Calculated properties

Within DFT (r2SCAN), InAu4Y (space group P4/mmm) is found to have an Im ε_inter at ħω = 0.5 eV of 86, an Im ε_inter at ħω = 0.75 eV of 54, an Im ε_inter at ħω = 1 eV of 44, an Im ε_inter at ħω = 1.25 eV of 39, an Im ε_inter at ħω = 1.5 eV of 23 and an Im ε_inter at ħω = 2 eV of 11. MnTa3 (space group P4/mmm) was studied in DFT (r2SCAN), where its Im ε_inter at ħω = 3 eV equals 22 and its Im ε_inter at ħω = 5 eV equals 13. Mn3NbB2 (space group P6/mmm) was studied in DFT (r2SCAN), where its Im ε_inter at ħω = 3 eV equals 17 and its Im ε_inter at ħω = 5 eV equals 12. Within DFT (r2SCAN), Sn2Ag2Ca (space group C2/m) is found to have an Im ε_inter at ħω = 0.5 eV of 26, an Im ε_inter at ħω = 0.75 eV of 22, an Im ε_inter at ħω = 1 eV of 19, an Im ε_inter at ħω = 1.25 eV of 11, an Im ε_inter at ħω = 1.5 eV of 10 and an Im ε_inter at ħω = 2 eV of 12. Within r²SCAN+rVV10, Ca4AuBi2 (space group R-3m) is found to have an Im ε_inter at ħω = 0.5 eV of 16, an Im ε_inter at ħω = 0.75 eV of 16, an Im ε_inter at ħω = 1 eV of 11, an Im ε_inter at ħω = 1.25 eV of 4.2, an Im ε_inter at ħω = 1.5 eV of 6.1 and an Im ε_inter at ħω = 2 eV of 7.5. Within DFT (r2SCAN), BiSm2O2 (space group I4/mmm) is found to have an Im ε_inter at ħω = 3 eV of 1.6 and an Im ε_inter at ħω = 5 eV of 9.1. Au4Cu (space group C2/m) was studied in DFT (r2SCAN), where its Im ε_inter at ħω = 0.5 eV equals 51, its Im ε_inter at ħω = 0.75 eV equals 13, its Im ε_inter at ħω = 1 eV equals 5.0, its Im ε_inter at ħω = 1.25 eV equals 2.5, its Im ε_inter at ħω = 1.5 eV equals 1.5 and its Im ε_inter at ħω = 2 eV equals 5.3. CuBaSb (space group P-6m2) was studied in r²SCAN+rVV10, where its Im ε_inter at ħω = 0.5 eV equals 0.00, its Im ε_inter at ħω = 0.75 eV equals 0.00, its Im ε_inter at ħω = 1 eV equals 0.04, its Im ε_inter at ħω = 1.25 eV equals 0.34, its Im ε_inter at ħω = 1.5 eV equals 3.1 and its Im ε_inter at ħω = 2 eV equals 24.